We ran r2SCAN+rVV10 on the etch step (*O)3Si(OH) + HF(g) + NH3(g) → (*O)3SiF + H2O(g) + NH3(g) (HF replacing OH, with NH3 as the proton's relay) on amorphous SiO2 with a free OH density of 1.4 nm⁻² (four-coordinate Si site, Si-O = 1.62/1.64/1.64/1.66 Å in the initial state, 1.62 Å bond dissociates, 1.45 nm² periodic cell) (remark: this method missed its lab check on barriers; a higher saddle may lie on the way; a lower path may exist; one patch of a glass that a learned potential made; one site of one small amorphous model; other bonds change too; the barrier may be largely the molecule's release from another site; the saddle covers only part of the step; the surface is metastable, as it has a lower form) and found that its activation barrier (from the adsorbed state) is 1.35 eV, its transition-state energy (relative to the separated reactants) is -0.82 eV and its overall barrier (largest rise from any state to a later one, desorption included) is 2.40 eV.